DFT results

Task: estimate the r²SCAN on HSE06 geometries result for a substitutional Mn atom (MnSi) in diamond cubic elemental silicon (space group Fd-3m, #227) (charge -1, spin 2, about Cs symmetry, nucleus: Mn with 4 Si at 2.43 to 2.47 Å, part of the defect and with the most spin) (remark: may be spin-contaminated).
Answer: Voronoi spin population of the atom 4.072 electrons

Q: What does PBEsol on HSE06 geometries give for the vacancy–N complex (VO–NO) in tetragonal rutile tin(IV) oxide (charge +2, spin 1/2, about C2v symmetry, nucleus: Sn with 4 O at 1.96 to 2.04 Å and 1 N at 2.07 Å, 2.07 Å from the atom with the most spin, mean of 2 alike)?
A: The Voronoi spin population of the atom is -0.010 electrons.

Q: What does PBEsol on HSE06 geometries give for Na on Hf's site in monoclinic HfO2 (space group P21/c) (charge -2, spin 1/2, about C1 symmetry, nucleus: Hf with 7 O at 1.98 to 2.28 Å, 4.68 Å from the atom with the most spin) (remark: this charge is never the stable one)?
A: The Voronoi spin population of the atom is 0.001 electrons.

Task: estimate the HSE06 result for the H–F complex (H_{i}–F_{O}) in quartz (silicon(IV) oxide) (space group P3221, #154) (charge -1, spin 1/2, about C1 symmetry, nucleus: F with 1 Si at 1.68 Å, part of the defect, 2.79 Å from the atom with the most spin) (remark: this charge is never the stable one).
Answer: Voronoi spin population of the atom 0.040 electrons and l = 1 component of the spin population in the atom's PAW sphere 0.021 electrons